Computed values

antipolar orthorhombic (Pbca) ZrO₂ doped with 6.25 cat.% Lu, charge-compensated by oxygen vacancies on 1.56% of the O sites, epitaxial constraint: polar phase (001), biaxial strain +2%, orientation of lowest energy for this phase, 1 SQS, Zr₃₀Lu₂O₆₃ / PBEsol (remark: not checked against measurements) / pseudocubic short-axis length 4.956 Å / middle pseudocubic lattice parameter 5.162 Å / longest pseudocubic lattice parameter 5.366 Å
polar Pca2₁ Hf₀.₅Zr₀.₅O₂ containing Zn on 3.12% of cation sites together with compensating O-site vacancies on 1.56% of O sites, epitaxial constraint: polar phase (001), biaxial strain 0%, orientation of lowest energy for this phase, 1 SQS, Zr₁₆Hf₁₅ZnO₆₃ / LDA (remark: not checked against measurements) / pseudocubic short-axis length 4.995 Å / middle pseudocubic lattice parameter 5.027 Å / longest pseudocubic lattice parameter 5.190 Å
carbon-doped t-ZrO₂ (P42/nmc), anion-site dopant fraction 1.56%, compensating oxygen-vacancy fraction 1.56% of O sites, Zr₃₂CO₆₂ cell at its equilibrium lattice parameters / LDA (remark: not checked against measurements) / pseudocubic short-axis length 5.040 Å / middle pseudocubic lattice parameter 5.040 Å / longest pseudocubic lattice parameter 5.094 Å